First-principles data

- unsupported (111) nanosheet comprising 6 cationic layers of orthorhombic Pca21-Hf₀.₅Zr₀.₅O₂, polar axis c, Hf and Zr in alternate planes, with 1 × (OH⁻ added on the positive face and H⁺ added on the negative face), doped with 1 La for Hf and 1 interstitial H per 45 Å² cell, dopants in the outermost cation layer at the polarization's negative face: one-shot HSE06 on r2SCAN+rVV10 orbitals and geometries (remark: the same calculation in r2SCAN+rVV10 missed its lab check) segregation energy relative to the film center (negative if favorable) -2.262 eV per La
- isolated slab with 6 metal-atom layers built from bulk P21/c ZrO₂ in the (1̄11) orientation, bare, doped with 2 La for Zr and 1 O vacancy per 44 Å² cell, dopants in the second cation layer: PBEsol on r2SCAN+rVV10 geometries (remark: the same calculation in r2SCAN+rVV10 missed its lab check; includes a move of the O vacancy to the surface) segregation energy relative to the film center (negative if favorable) -0.390 eV per La
- isolated slab with 6 metal-atom layers built from bulk P21/c HfO₂ in the (111) orientation, bare, doped with 1 La for Hf and 1 interstitial H per 49 Å² cell, dopants in the outermost cation layer: r2SCAN on r2SCAN+rVV10 geometries (remark: the same calculation in r2SCAN+rVV10 missed its lab check) segregation energy relative to the film center (negative if favorable) -2.929 eV per La
- substrate-free alpha-Al₂O₃ film (R3̄c corundum) with (0001) orientation and 7 layers of cations, indexed on a 4.8 × 4.8 × 13.0 Å cell, 2×2 cell, bare, doped with 1 La for Al per 78 Å² cell, dopants in the outermost cation layer: LDA on r2SCAN+rVV10 geometries (remark: the same calculation in r2SCAN+rVV10 missed its lab check) segregation energy relative to the film center (negative if favorable) -4.241 eV per La